| formula | space group | case | theory | remark | result |
|---|---|---|---|---|---|
| Ba3Sr3As2PBr3 | Cm, #8 | - | GGA-PBEsol | - | Hill-averaged shear modulus GH 16.99 GPa; isotropic Young's modulus in the Voigt–Reuss–Hill (VRH) scheme 42.82 GPa; highest Gamma-point phonon wavenumber of the calculated cell 215.1 cm^-1; formation energy referenced to the R3m phases of BaSrPBr and BaSrAsBr 0.537 meV/atom; isotropic Poisson ratio (VRH) 0.260; vL (polycrystal) 3.431 km/s |
| Ti4MoPd3 | P4/mmm, #123 | - | WC | - | density of electronic states g(E) within roughly 0.2 eV on either side of the Fermi level 1.198 states/eV per atom |
| MgSbO3 | R-3, #148 | using the MgBiO3 cell parameters | HISS+SOC | - | calculated direct band gap 3.323 eV |
| Mg2NiCu3 | R-3m, #166 | - | HSE | without LO-TO splitting | ω_max(Γ) 304 cm^-1 |
| InAl3AsSb3 | R3m, #160 | - | GGA-PBEsol | - | calculated direct band gap 0.683 eV |
| elpasolite Cs2LiLaCl6 | - | - | HSE | - | average volume per atom 31.4 Å^3/atom |
| CsPdBr3 | C2/m, #12 | - | GGA-PBEsol | - | calculated direct band gap 1.265 eV |
| Sc4As3S | Cmmm | - | HISS | - | Debye temperature ΘD from the average sound velocity 475.8 K |
| Ti4Pt4Si3Ge | P-43m | - | mBEEF | - | electron effective mass m* 0.55 m_e |
| Ba2Mg2P2O | P63/mmc, #194 | - | r²SCAN | - | electron effective mass m* 0.38 m_e |
| Ge4S2SeTe | C2/m, #12 | - | LC-ωPBE | doubtful | calculated band gap 3.93 eV |
| ScC3O6H3 | R3m | - | DD-RSH-CAM | - | calculated band gap 7.56 eV |
| Lu2TaBiO8 | C2, #5 | - | GGA-PBEsol | - | ΔEf -2.66 eV/atom |
| MoAu6Al | P4/mmm, #123 | - | rev-vdW-DF2 | not the ground state; doubtful: the run may have ended in a false, metastable or unconverged electronic or spin state | density of electronic states g(E) within roughly 0.2 eV on either side of the Fermi level 0.913 states/eV per atom; largest atomic spin magnetic moment 0.000 Bohr magnetons |
| Si3C | P63mc, #186 | using the Ge3C cell parameters | GGA-PBEsol | doubtful | ab-plane electron-phonon resistivity at 300 K 53.26 micro-ohm cm; c-axis electron-phonon resistivity at 300 K 128.3 micro-ohm cm; e-ph coupling constant 0.321; electronic mean free path at T = 300 K 7.881 nm |
| N2O | Pnma, #62 | pressure: 4 GPa | PET-OMAD-S+D3(BJ) (machine-learned potential) | - | frequency of the lowest Γ-point optical mode (negative values denote imaginary frequencies) 55.64 cm^-1 |